Computed values

## NiPtAu2Ag4 (Pm), -1.5% biaxial strain in the (001) plane
CHGNet 0.3.0 (machine-learned potential) results
volume: 16.6 Å³/atom

## copper aluminum telluride (R3m)
MACE-MPA-0 (machine-learned potential) results
volume: 28.2 Å³/atom

## ordered Hf1.5Zr0.5NTe (P3m1)
HSE results
volume: 17.1 Å³/atom

## AgZnAlSe3 (Cm), Cm order with 57% unlike pairs
r²SCAN results
volume: 24.1 Å³/atom